Computed values

Calculations on AgCu3Mn4O12 (Im-3) with r2SCAN+U yield a net magnetization of 0.50 T and a spin polarization P at the Fermi energy of 87 %. With DFT-r2SCAN, we obtain for SnCo3Mg2 (P63/mmc, hexagonal) a net magnetization of 0.59 T and a spin polarization P at the Fermi energy of -13 %.